{"compound": "pre-reaction complex of the gas-phase oxidative addition Ir(Me-amd)(CO) + HI → IrH(Me-amd)I(CO)", "system": "singlet; Me-amd: N,N'-dimethylacetamidinate", "method": "r2SCAN-D4//ωB97X-D3(BJ)", "remark": "not checked against measurements", "298 K enthalpy referenced to the isolated reactants [kJ/mol]": -115.1}
{"compound": "Ni2Al3", "space_group": "P-3m1", "system": "P trapped at a vacancy of Al, the lowest of the inequivalent Al sites", "method": "RPBE on rescaled r2SCAN geometries", "remark": "not checked against measurements; includes the vacancy's move to another kind of site", "base-10 logarithm of the number of vacancies per host atom needed to bind half of the phosphorus atoms at 100 °C": -43.3, "base-10 logarithm of the number of vacancies per host atom needed to bind half of the phosphorus atoms at 400 °C": -24.3, "base-10 logarithm of the number of vacancies per host atom needed to bind half of the phosphorus atoms at 800 °C": -15.4}
{"compound": "dimerized silicon (100)-(2×1) with one Si–H bond per dimer atom", "system": "reaction Si-H* + AlCl3 → Si-Cl* + AlHCl2 (ligand's swap with surface hydrogen), 1.18 nm² cell", "method": "RPBE//r2SCAN+rVV10", "remark": "not checked against measurements", "energy change on reactant adsorption (adsorbed minus separated) [eV]": 0.13, "net energy change from isolated reactants to isolated products [eV]": 0.61, "energy change on going from infinitely separated reactants to surface-bound products, before any desorb [eV]": 0.76, "desorption energy E_des of the gaseous product [eV]": -0.15}
{"compound": "monoclinic ZrO2", "space_group": "P21/c", "system": "Ag on Zr's site, charge -2, spin 1/2, about C1 symmetry, nucleus: O with 3 Zr at 2.09 to 2.22 Å and 1 Ag at 2.12 Å, 2.12 Å from the atom with the most spin", "method": "r2SCAN on HSE06 geometries", "remark": "in a test radical the isotropic part was over 25% off the all-electron value", "isotropic ¹⁷O HFCC [MHz]": -42.4, "A_dip(¹⁷O) (A∥ = A_iso + 2A_dip) [MHz]": -14.6}
{"compound": "rutile SnO2", "space_group": "P42/mnm, no. 136", "system": "Pt_Sn center, charge +1, spin 1/2, about D2h symmetry, nucleus: Sn with 6 O at 2.06 to 2.08 Å, 3.2 Å from the atom with the most spin, mean of 2 alike", "method": "DD-PBE0 on HSE06 geometries", "remark": "the isotropic part lacks core polarization", "isotropic ¹¹⁹Sn hyperfine coupling constant A_iso [MHz]": 24.4, "anisotropic ¹¹⁹Sn hyperfine coupling constant b (A∥ = a + 2b) [MHz]": 0.35}
{"compound": "the reaction CCHCHCCCHCHC* → CHCHCCCHCHC* + C* on Ir(100)", "method": "rev-vdW-DF2", "C–C distance at the transition state (breaking bond) [angstrom]": 2.02, "magnitude of the TS imaginary frequency with the slab atoms held fixed [cm-1]": 434, "net Bader charge on the adsorbate in the activated complex [e]": -1.20, "change in forward activation energy on including zero-point energy [eV]": -0.10}
{"compound": "Si-Si cleavage reaction between F⁻(aq) and the SiF3-SiH2OH cluster model of silicon", "system": "3 further explicit waters, etchant at 1 mol/L, associative path", "method": "ωB97M-V/C-PCM//B3LYP-D4", "remark": "this method missed its lab check", "Gibbs energy ΔG of the post-reactive complex relative to the reactants at infinite separation (25 °C) [kJ/mol]": -168.2}
{"compound": "C", "space_group": "Fd-3m", "system": "In on C's site, charge 0, spin 1/2, about C3v symmetry, nucleus: C with 3 C at 1.49 to 1.51 Å and 1 In at 1.89 Å, 3.11 Å from the atom with the most spin, mean of 3 alike", "method": "HSE", "¹³C isotropic hyperfine parameter a_iso [MHz]": 2.53, "dipolar ¹³C hyperfine coupling constant T (A∥ = a_iso + 2T) [MHz]": 5.44, "site spin magnetisation (Voronoi-cell integration) [electrons]": 0.040, "s-orbital spin population in the atom's PAW sphere [electrons]": 0.001, "local p-channel spin population (PAW-sphere projection) [electrons]": 0.027}
{"compound": "monoclinic HfO2", "system": "(C_O + La_Hf) complex, on the O site with 3 Hf neighbours at a mean 2.08 Å, net spin 1 μB at charge +2 and 2 μB at charge +1, in a metastable form at charge +1", "method": "HISS", "remark": "it has rearranged away from the named sites; one charge is never the lowest (negative U); the host also self-traps holes; such values missed their lab check", "photoluminescence linewidth at 0 K for recombination of a valence-band hole with the defect in charge state +1 [eV]": 0.52}
{"compound": "the aqueous cleavage of the Si-N bond of SiF2-NH in the ring SiF2NH(SiH2NH) (a cluster model of silicon nitride) by water (helped by H3PO4)", "system": "3 further explicit waters, etchant at 1 mol/L, associative path", "method": "r2SCAN-D4/SMD//B3LYP-D4", "remark": "this method missed its lab check; in ωB97M-V/SMD it lies below a neighboring minimum, so is no barrier from that side", "free energy of the H-transfer transition state TS4 relative to the isolated reactants at 25 °C [kJ/mol]": -44.7}
{"compound": "otherwise clean 2×1 surface of fully strained Si0.5Ge0.5(001) on Si, in-plane strain −2.0%", "system": "reaction GaCH3* → Ga* + CH3* (decomposition of an adsorbed fragment; the group's CH3 moves to a surface Ge atom that is two bonds from its site) bridging the two atoms of one dimer (Si and Si), 2.36 nm² cell", "method": "r2SCAN+rVV10", "remark": "not checked against measurements; one random arrangement of the alloy; the initial surface has a lower form; the surface rearranged as it relaxed", "energy of reaction [eV]": -0.85, "E_rxn to the product, at the best site located [eV]": -1.05}
{"compound": "gas-phase dissociation SbCl2(NHtBu)⁻ → SbCl2 + NHtBu⁻", "method": "ωB97M-V//ωB97X-D3(BJ)", "remark": "not checked against measurements", "dissociation energy D_0 [eV]": 3.45}